Q: What does transition-state theory on r²SCAN+rVV10 (no better than guessing on published processes) give for the initial uptake of HfCl4 after the inhibitor trimethoxy(propyl)silane (100 Pa; a layer with a one-molecule gap in each cell wherever it stays) on clean Cu(111) compared with amorphous HfO2 with an OH density of 6.7 nm⁻² (precursor at 10 Pa) (remark: this method missed its lab check on sticking probabilities; first steps on ideal surfaces, not a film's selectivity; one patch of a glass that a learned potential made; the limits are for a further step that takes 1 s or no time; this approach missed its lab check on selectivity)?
A: The lower bound on log10(r_uptake on Cu(111) / r_uptake on HfO2) at 150 °C is -3.0 and the upper estimate of log10 of the uptake rate on Cu(111) relative to HfO2 at 150 °C is 0.0.